Calculated properties

crystal  space group  system  functional  remark  result
Zr<sub>2</sub>SnPt  No. 12  4/4 SL  HSE06 hybrid DFT  -  density of states within about 0.4 eV of the Fermi energy 0.504 states/eV per atom
IrRh<sub>2</sub>Ga<sub>3</sub>  No. 123  -  r²SCAN+SOC  doubtful: it includes the strain energy of another functional's geometry  E<sub>form</sub> -0.62 eV atom⁻¹
Ni<sub>3</sub>GeTe<sub>2</sub>  -  two-dimensional crystal  r²SCAN+rVV10  -  E<sub>form</sub> -0.19 eV atom⁻¹
ZrSe2  R-3m  -  r²SCAN+rVV10  -  mean atomic volume 26.0 Å^3/atom
ordered Mg<sub>0.25</sub>Hg<sub>0.25</sub>Cd<sub>0.5</sub>Se  No. 82  1/1 SL  GGA-PBEsol  -  theoretical electronic band gap 0.55 eV
Ba<sub>2</sub>SrMgS<sub>4</sub>  No. 10  -  HSE06 hybrid DFT  -  electron band mass 0.45 m_0
PdAu<sub>2</sub>Se  No. 63  -  TPSS  doubtful: it includes the strain energy of another functional's geometry  E<sub>form</sub> 0.05 eV atom⁻¹
Cd2SeS  P3m1  3 + 3 superlattice  HSE06 hybrid DFT  -  polycrystalline shear modulus in the Voigt-Reuss-Hill approximation 17.13 GPa; Young's modulus (Voigt–Reuss–Hill average) 46.57 GPa; Poisson's ratio (Voigt–Reuss–Hill average) 0.359; longitudinal wave speed c<sub>L</sub> in a polycrystal 3.904 km/s; polycrystalline shear wave velocity 1.829 km/s; elastic Debye temperature θ<sub>D</sub> 203.8 K
Ta<sub>2</sub>NiRh  No. 10  4/4 SL  r²SCAN+rVV10  -  E<sub>form</sub> -0.29 eV atom⁻¹
RhAuCd<sub>2</sub>In<sub>2</sub>  No. 99  1/1 SL  r²SCAN+SOC  -  density of states within about 0.4 eV of the Fermi energy 0.467 states/eV per atom
ZnCdC2N4  R-3m  1 + 1 superlattice  HSE06 hybrid DFT  -  absorption edge at α = 10 μm⁻¹ 5.216 eV; spectral reflectance at 589 nm 12.52 %; refractive index n (λ = 589 nm) 2.095; extinction coefficient at 589 nm 0.000; refractive index n (λ = 193 nm) 2.161; extinction coefficient at 193 nm 1.381
Ta<sub>3</sub>W<sub>3</sub>Au<sub>2</sub>  No. 148  2/2 SL  PET-OMAD-S (machine-learned potential)  -  E<sub>form</sub> 0.11 eV atom⁻¹
Sb<sub>2</sub>S<sub>2</sub>Te  -  two-dimensional crystal, bilayer, parallel stacking, S over Sb  GGA-PBEsol  -  E<sub>vac</sub> − E<sub>VBM</sub> 5.75 eV
LiPdCu<sub>6</sub>  No. 123  1/1 SL  r2SCAN meta-GGA  -  theoretical electronic band gap 0.00 eV
ordered Mo<sub>0.5</sub>W<sub>0.5</sub>O<sub>3</sub>  No. 143  1/1 SL  DFT-LDA  -  electron band mass 1.07 m_0
Zn<sub>2</sub>CrWN<sub>4</sub>  No. 156  1/1 SL  PET-OMat-S (machine-learned potential)  -  polycrystalline shear modulus in the Voigt-Reuss-Hill approximation 104.1 GPa; Young's modulus (Voigt–Reuss–Hill average) 267.8 GPa; highest zone-center phonon frequency of the computed cell 840.7 cm^-1; Poisson's ratio (Voigt–Reuss–Hill average) 0.286; longitudinal wave speed c<sub>L</sub> in a polycrystal 6.336 km/s; polycrystalline shear wave velocity 3.471 km/s